{"formula": "CuSbS4", "sg": "C2/c", "xc": "HSE06+D3(BJ)", "energy of formation [eV per atom]": 0.00}
{"formula": "YRuAl", "sg": "P-62m", "xc": "HSE06", "energy of formation [eV per atom]": -0.63}
{"formula": "BaPdNiGa", "sg": "R3m", "xc": "LDA", "energy of formation [eV per atom]": -0.48}
{"formula": "ZrMo2N3", "sg": "P4/mmm", "xc": "r2SCAN", "energy of formation [eV per atom]": -0.72}